{"formula": "hydroxylated anatase TiO2(001), with 4.7 terminal OH per nm²", "case": "surface O atom (bonded to Ti; accepting an H bond from N, accepting 2 H bonds from O; 0.2 Å below the adsorbate-free surface's top heavy atom) beside reacted BuNH2 (turned into C4H12N (with H from the slab, with no bond to the surface)), coverage 0.78 per nm²", "xc": "HSE06 ΔSCF on r2SCAN+rVV10 geometries", "remark": "the real surface's full reconstruction is left out; other products may be lower", "core-level O 1s binding energy (from the vacuum level of the adsorbate-free surface, calibrated to one measured line) [eV]": 535.27, "core-level O 1s binding-energy shift (relative to the substrate's own line) [eV]": -0.49}
{"formula": "α-cristobalite SiO2 (101) with silanol number α_OH = 4.9 nm⁻² (single silanols)", "case": "surface O atom (bonded to Si, and to Si of the adsorbate; 0.4 Å below the adsorbate-free surface's top heavy atom) beside the adsorbed product of the step O-SiMe3* + SiCl4 → O-SiCl3* + SiMe3Cl (earlier: SiMe3(NMe2) binds at O-H and loses NMe2 as HNMe2), coverage 0.61 per nm²", "xc": "PBEsol ΔSCF on r2SCAN+rVV10 geometries", "remark": "its lab check passed, but had no case like this; the product may have lower forms", "core-level O 1s binding energy (from the vacuum level of the adsorbate-free surface, calibrated to one measured line) [eV]": 538.39, "core-level O 1s binding-energy shift (relative to the substrate's own line) [eV]": 0.45}
{"formula": "non-crystalline Al2O3 layer over a non-crystalline SiO2 underlayer", "case": "mean line of the regular O atoms inside the amorphous Al2O3 in a stack", "xc": "r2SCAN ΔSCF on HSE06 geometries", "remark": "one small model of the interface", "core-level O 1s binding energy (from the valence band maximum of amorphous Al2O3, calibrated to one measured line) [eV]": 529.46}
{"formula": "Si(100)-(2×1), with one OH and one H on each dimer, and every OH on the same side of the row", "case": "surface O atom (bonded to H and Si, and to Al of the adsorbate; donating an H bond to O; level with the adsorbate-free surface's top heavy atom) beside intact adsorbed AlHMe2, coverage 0.85 per nm²", "xc": "r2SCAN ΔSCF on r2SCAN+rVV10 geometries", "remark": "its lab check passed, but had no case like this", "core-level O 1s binding energy (from the vacuum level of the adsorbate-free surface, calibrated to one measured line) [eV]": 537.52}
{"formula": "Si0.5Ge0.5(100)-(2×1) with the dangling bond of every dimer atom saturated by one H", "case": "O atom (in Cl2HMoO; bonded to Mo) of reacted MoO2Cl2 (split into Cl2HMoO (with H from the slab, on Ge) and O (on Si)), coverage 0.82 per nm²", "xc": "r2SCAN ΔSCF on r2SCAN+rVV10 geometries", "remark": "its lab check passed, but had no case like this; one random arrangement of the alloy; other products may be lower; less sure, as electrons probably drifted into a level that the hole pulls down", "core-level O 1s binding energy (from the vacuum level of the adsorbate-free surface, calibrated to one measured line) [eV]": 536.00}
{"formula": "metal-insulator-metal stack (monoclinic HfO2(001), Ti3AlC(001) electrodes)", "case": "added O atom (bonded to 1 Al at 1.83 Å and 4 Ti at 2.03 to 2.06 Å; 4.1 Å into the electrode from the electrode's outer plane) at interstitial O (4.1 Å into the electrode from the electrode's outer plane) in a stack", "xc": "r2SCAN ΔSCF", "remark": "atoms' shifts narrowly missed their lab check; one small model of the interface; the stack's own moments are left out", "core-level O 1s binding energy (from the Fermi level, calibrated to one measured line) [eV]": 531.65}
{"formula": "amorphous InGaZnO4 with 6.9 OH per nm²", "case": "surface O atom (bonded to 2 H and Zn; donating an H bond to Cl, donating 2 H bonds to O; 0.2 Å below the adsorbate-free surface's top heavy atom) beside reacted ClF3 (split into ClF2O (with O from the slab, on In) and F (on In)), coverage 0.86 per nm²", "xc": "HSE06 ΔSCF on r2SCAN+rVV10 geometries", "remark": "its lab check passed, but had no case like this; one small patch, and a learned potential made the glass; the surface is metastable, as it has a lower form; other products may be lower", "core-level O 1s binding energy (from the vacuum level of the adsorbate-free surface, calibrated to one measured line) [eV]": 538.11, "core-level O 1s binding-energy shift (relative to the substrate's own line) [eV]": 3.58}
{"formula": "a-Si3N4 surface at coverages of 4.3 nm⁻² for NH2 and 4.3 nm⁻² for NH", "case": "O atom (in O2; bonded to O, and to Si of the surface) of reacted O2 (split into O (on N) and O (on Si)), coverage 0.86 per nm²", "xc": "HSE06 ΔSCF on r2SCAN+rVV10 geometries", "remark": "its lab check passed, but had no case like this; one small patch, and a learned potential made the glass; the surface is metastable, as it has a lower form; other products may be lower; less sure, as electrons probably drifted into a level that the hole pulls down", "core-level O 1s binding energy (from the vacuum level of the adsorbate-free surface, calibrated to one measured line) [eV]": 534.55}
{"formula": "amorphous HfO2 between W(110) electrodes", "case": "O atom (bonded to 2 Hf at 1.98 to 2.00 Å and 1 W at 2.12 Å; 2.2 Å into the amorphous HfO2 from the electrode's outer plane) in a stack", "xc": "r2SCAN ΔSCF", "remark": "atoms' shifts narrowly missed their lab check; one small model of the interface; the stack has a lower, rebuilt form; the oxide's binding energies are probably too high", "core-level O 1s binding energy (from the Fermi level, calibrated to one measured line) [eV]": 530.94}
{"formula": "Ru(0001)-(2×2) with 0.25 ML of O in hcp sites", "case": "surface O atom (bonded to 3 Ru, and to Hf of the adsorbate; 0.5 Å above the adsorbate-free surface's top heavy atom) beside the adsorbed product of the step HfCl4 → HfCl3* + Cl*, coverage 0.99 per nm²", "xc": "RPBE ΔSCF on r2SCAN+rVV10 geometries", "remark": "its lab check passed, but had no case like this; the product may have lower forms", "core-level O 1s binding energy (from the Fermi level, calibrated to one measured line) [eV]": 530.22}
{"formula": "(-111)-oriented monoclinic ZrO2 after surface hydroxylation (4.5 × 10¹⁴ OH/cm² in bridging sites)", "case": "O atom (in C4H10O3P; bonded to H and P, and to Zr of the surface; donating an H bond to O) of reacted BuPO3H2 (split into C4H10O3P (on Zr) and H (on O)), coverage 0.75 per nm²", "xc": "PBEsol ΔSCF on r2SCAN+rVV10 geometries", "remark": "its lab check passed, but had no case like this; other products may be lower", "core-level O 1s binding energy (from the vacuum level of the adsorbate-free surface, calibrated to one measured line) [eV]": 537.51, "core-level O 1s binding-energy shift (relative to the substrate's own line) [eV]": 2.68}
{"formula": "hydroxylated α-Al2O3(0001), with 15.3 bridging OH per nm²", "case": "surface O atom (bonded to H and 2 Al, and to Al of the adsorbate; donating 2 H bonds to O; 0.1 Å above the adsorbate-free surface's top heavy atom) beside intact adsorbed AlMe2(OiPr), coverage 0.73 per nm²", "xc": "r2SCAN ΔSCF on r2SCAN+rVV10 geometries", "remark": "its lab check passed, but had no case like this", "core-level O 1s binding energy (from the vacuum level of the adsorbate-free surface, calibrated to one measured line) [eV]": 536.46, "core-level O 1s binding-energy shift (relative to the substrate's own line) [eV]": 2.22, "initial-state part of the O 1s shift (relative to the substrate's own line) [eV]": 1.72, "final-state (screening) part of the O 1s shift (relative to the substrate's own line) [eV]": 0.50}